periodic (100) heterostructure of rutile-structured TiO₂ and GeO₂, 2/2 cation-layer stacking, stress-free by PBEsol (remark: not checked against measurements) -> energy relative to 0.5 rutile TiO2 + 0.5 rutile GeO2 -0.5 meV per formula unit